Task: estimate the DFT-LDA result for monoclinic (P21/c) Hf0.5Zr0.5O2 with N on 9.38% of the anion sites and compensating vacancies on 4.69% of the O sites (stress-free, one quasi-random Hf16Zr16O55N6 cell).
Answer: direction-averaged clamped-strain static permittivity 18.6, lowest eigenvalue of the clamped static dielectric tensor 16.1, intermediate principal low-frequency dielectric constant at constant strain, ionic plus electronic 19.5 and highest principal static relative permittivity at constant strain 20.4

Task: estimate the HSE06 hybrid DFT result for interstitial Fe in ScAl7N8 (space group Cm) (an ordered alloy) (remark: a lower state may be missing; this method missed its lab check on levels).
Answer: 0–0 transition energy for hole capture starting from charge state 0 4.20 eV, lattice relaxation energy for hole capture by the 0 charge state 1.05 eV, vertical emission energy for radiative hole capture by the 0 state 3.15 eV and PL FWHM (300 K, hole capture, initial charge 0) 0.64 eV

Task: estimate the r2SCAN + one-dimensional multiphonon theory with HSE06 coupling result for an oxygen–gallium divacancy (VO–VGa) in InGaZnO4 (space group P2/m, monoclinic) (with its cations ordered, on the O site with 2 Ga + 2 Zn neighbours at a mean 2.03 Å, net spin 1 μB at charge +2 and 2 μB at charge +1, in a metastable form at charge +1) (remark: one charge is never the lowest (negative U); a lower electronic state was found; one charge would lose its carrier to a band; such values missed their lab check badly, and real capture can be far faster).
Answer: hole capture cross-section σ_p at 300 K via direct multiphonon emission, defect charge q = +1 before capture 9.9e-22 cm²

Q: What does ωB97M-V//ωB97X-D3(BJ) give for the gas-phase dissociative ionization e⁻ + SiH3(iBu) → SiH3⁺ + iBu + 2 e⁻ (remark: not checked against measurements)?
A: The 0 K thermochemical limit for the reaction is 11.64 eV.

Task: estimate the r2SCAN meta-GGA result for an In atom (neighbours O at 2.11, 2.13, 2.17, 2.17, 2.23 and 2.36 Å; nearest metal Zn at 2.92 Å; 5.3 Å from the defect) at an O vacancy (charge +1; the missing O was bonded to 2 In and 1 Ga; nearest metals Ga at 1.9 Å, In at 2.2 Å, In at 2.3 Å, Zn at 2.9 Å and In at 3.7 Å) in amorphous phase of In-Ga-Zn-O with 1:2:1 cation stoichiometry (remark: a learned potential made the glass; this form is never the stable one in HSE06).
Answer: s-like net spin within the atom's PAW radius 0.002 electrons, p-projected spin density integrated over the atomic PAW sphere 0.002 electrons and d-orbital spin population in the atom's PAW sphere 0.001 electrons

Task: estimate the optB88-vdW//r2SCAN+rVV10 result for the reaction MoOF4 → MoOF3* + F* (opening one of the surface's Si-O bonds) on methylated amorphous SiO2 (a model of SiOCH), with 2.8 Si-CH3 and 1.4 OH per nm² (1.45 nm² cell) (remark: not checked against measurements; one patch of a glass that a learned potential made; the slab may have a lower form).
Answer: reaction energy with the products still adsorbed, referenced to the separated reactants -0.11 eV

Task: estimate the scalar-relativistic r2SCAN result for an isolated pair of neutral Br and Au atoms (lowest electronic state found, positive if the Au end is positive).
Answer: dipole moment at a separation of 0.35 Å -3.62 D, dipole moment at a separation of 0.4 Å -3.89 D, dipole moment at a separation of 0.45 Å -1.47 D, dipole moment at a separation of 0.5 Å 2.32 D, dipole moment at a separation of 0.6 Å 3.32 D and dipole moment at a separation of 0.7 Å 1.67 D

Task: estimate the rev-vdW-DF2 on r2SCAN+rVV10 geometries result for the reaction Al-N + H2 → Al-H + H-N of one molecule with one Al-N bond in vitreous AlN (at one 2.04 Å bond picked for a low transition state, with the attacked Al bonded to 4 N, and the leaving N to 4 Al at angles of 87°, 114° and 116° to the bond) (remark: the same calculation in r2SCAN+rVV10 missed its lab check on reaction energies; a learned potential made the glass; the search is unsure in glasses with a metal).
Answer: E(product) − E(empty glass) − E(free molecule) 0.37 eV

Q: What does PBE0-D3(BJ) give for the gas-phase reaction Sb(NMe2)2 → Sb(NMe2) + NMe2 (remark: not checked against measurements; a ground state's spin is unsure)?
A: The reaction enthalpy for bond cleavage at 298 K is 195.6 kJ mol⁻¹ and the reaction entropy at 298 K and 1 bar is 185 J/(mol K).

Q: What does PBEsol (partly with r2SCAN force constants) + T-matrix give for a vacant P lattice site in B3 AlP (charge +1) (remark: not checked against measurements; the defect's scattering is probably a little low; a weak resonance can come from the cell's size; a lower structure may have been missed; this charge state may not be the stable one; rough, as an atom is too loosely held to be harmonic)?
A: The frequency of resonant phonon scattering is 1.8 THz.

Q: What does rev-vdW-DF2//r2SCAN+rVV10 give for the reaction CCTBA → Co2(CO)6* + C6H10* (CCTBA = dicobalt hexacarbonyl tert-butylacetylene) on clean Ru(0001) (1.01 nm² cell) (remark: r2SCAN+rVV10 missed its lab check on barriers; a higher saddle may lie on the way; crowded by its periodic images; the adsorbed molecule has a nearly broken bond; the saddle covers only part of the step; the saddle may be that of another motion)?
A: The ΔE‡ (from the adsorbed state) is 0.57 eV.

Q: What does ωB97M-V//ωB97X-D3(BJ) give for the gas-phase dissociative electron attachment e⁻ + HfCpCl2 → HfCpCl⁻ + Cl (remark: not checked against measurements)?
A: The 0 K thermochemical limit for the reaction is 4.56 eV.

Q: What does r2SCAN ΔSCF on r2SCAN+rVV10 geometries give for a Cl atom (bonded to P; one of 3 alike) of intact adsorbed PCl3 on bare Si(100) in the p(2×2) buckled-dimer reconstruction (coverage 0.85 per nm²) (remark: not checked against measurements; at best metastable, as a reacted form is lower; less sure, as electrons probably drifted into a level that the hole pulls down)?
A: The Cl 2p3/2 binding energy minus that of Cl bonded to P in gaseous PCl3 is -1.17 eV and the final-state component ΔE_final of the Cl 2p3/2 shift from Cl bonded to P in PCl3 gas is -2.33 eV.

Task: estimate the transition-state theory on r2SCAN+rVV10 result for the reaction BuCHCH2 → C6H11* + H* (by C-H scission; BuCHCH2 = 1-hexene) on bare Cu(111) (0.88 nm² cell, gas at 10 Pa) (remark: this method missed its lab check on sticking probabilities; assumes that the H is carried off).
Answer: log10 of the net turnover frequency in s⁻¹ at 150 °C, neglecting competing reactions 1.4, log10 of the net turnover frequency in s⁻¹ at 250 °C, neglecting competing reactions 1.0, log10 of the net turnover frequency in s⁻¹ at 350 °C, neglecting competing reactions 0.8 and log10 of the net turnover frequency in s⁻¹ at 450 °C, neglecting competing reactions 0.6

Task: estimate the transition-state theory on PBEsol result for an isolated Ir adatom on Rh(110) (remark: the same calculation in r2SCAN+rVV10 missed its lab check on barriers; functionals disagree on its spin).
Answer: Γ_hop per path in the easiest direction at 25 °C 0.19 s⁻¹, Γ_hop per path in the easiest direction at 100 °C 73 s⁻¹, Γ_hop per path in the easiest direction at 250 °C 63000 s⁻¹ and Γ_hop per path in the easiest direction at 400 °C 2.7e+06 s⁻¹

Task: estimate the r2SCAN meta-GGA result for an O atom (bonded to 2 In and 2 Zn; 2.65 Å from the defect) at interstitial H (charge -1; as H on metal; nearest metals Zn at 1.5 Å, In at 2.2 Å, Zn at 2.5 Å, In at 2.6 Å and Zn at 2.8 Å) in non-crystalline In-Zn oxide of metal composition In:Zn = 1:2 (remark: not checked against measurements; a learned potential made the glass; usually not the lowest form at this charge; includes a lasting rearrangement of the glass; without the cell's charged background, about 0.2 eV higher per unit of positive charge; with the core hole its sign may differ).
Answer: initial-state O 1s binding energy relative to the average for oxygen in the defect-free film 0.03 eV and initial-state ΔBE(O 1s) vs. the same atom without the defect -0.09 eV